Computed values

When intermetallic Cu6Au2Zn3 [P-1] is calculated with r2SCAN, the mean atoms-in-molecules (AIM) basin volume for Cu is 12.2 Å3, the mean atoms-in-molecules (AIM) basin volume for Au is 19.5 Å3 and the mean atoms-in-molecules (AIM) basin volume for Zn is 12.3 Å3.
We ran r2SCAN on Li2ZrGeSe4 [P2/m] and found that its mean atoms-in-molecules (AIM) basin volume for Li is 4.0 Å3, its mean atoms-in-molecules (AIM) basin volume for Zr is 13.7 Å3, its mean atoms-in-molecules (AIM) basin volume for Ge is 16.8 Å3 and its mean atoms-in-molecules (AIM) basin volume for Se is 32.7 Å3.
When CeUBr2Cl4 [Pm] is calculated with r2SCAN+U, the mean atoms-in-molecules (AIM) basin volume for Ce is 19.4 Å3, the mean atoms-in-molecules (AIM) basin volume for U is 20.8 Å3, the mean atoms-in-molecules (AIM) basin volume for Br is 33.7 Å3 and the mean atoms-in-molecules (AIM) basin volume for Cl is 27.0 Å3.
We ran r2SCAN on HfNiCuAl [P-3m1] and found that its mean atoms-in-molecules (AIM) basin volume for Hf is 13.8 Å3, its mean atoms-in-molecules (AIM) basin volume for Ni is 18.1 Å3, its mean atoms-in-molecules (AIM) basin volume for Cu is 17.9 Å3 and its mean atoms-in-molecules (AIM) basin volume for Al is 8.5 Å3.
When intermetallic Y2Au4Zn5 [Fmmm] is calculated with r2SCAN, the mean atoms-in-molecules (AIM) basin volume for Y is 16.5 Å3, the mean atoms-in-molecules (AIM) basin volume for Au is 23.8 Å3 and the mean atoms-in-molecules (AIM) basin volume for Zn is 15.8 Å3.
When intermetallic La5IrIn2 [Pbam] is calculated with r2SCAN, the mean atoms-in-molecules (AIM) basin volume for La is 27.6 Å3, the mean atoms-in-molecules (AIM) basin volume for Ir is 37.3 Å3 and the mean atoms-in-molecules (AIM) basin volume for In is 41.9 Å3.
We ran r2SCAN+rVV10 on TcBr2 [C2/m] and found that its mean atoms-in-molecules (AIM) basin volume for Tc is 17.0 Å3 and its mean atoms-in-molecules (AIM) basin volume for Br is 31.9 Å3.
We ran r2SCAN on strontium manganese zirconium nitride (SrMnZrN3) [P21/m] and found that its mean atoms-in-molecules (AIM) basin volume for Sr is 18.3 Å3, its mean atoms-in-molecules (AIM) basin volume for Mn is 9.9 Å3, its mean atoms-in-molecules (AIM) basin volume for Zr is 11.6 Å3 and its mean atoms-in-molecules (AIM) basin volume for N is 17.0 Å3.